First-principles data

Within PBEsol, Mn substituting for Al at the coincidence interface of RuAl(110) with Si-terminated 3C-SiC(111) (Γ = 1/1.64 atoms/nm², 13:20 interface supercell, twisted by 16.1°, SiC lattice strained 0.8% and -1.3%) (remark: not checked against measurements; an idealized interface, with no sites tried inside the SiC) is found to have an energy change on moving the solute from a substitutional site in bulk RuAl to the most stable segregation site of -0.01 eV.
Within r2SCAN, substitutional W on Al sites at the RuAl(110)/TiN(111) interface (N-terminated TiN) (Γ = 1/1.64 atoms/nm², 13:21 interface supercell, twisted by 11.3°, TiN lattice strained 1.7% and -1.2%) (remark: not checked against measurements; an idealized interface, with no sites tried inside the TiN) is found to have an energy change on moving the solute from a substitutional site in bulk RuAl to the most stable segregation site of 0.06 eV.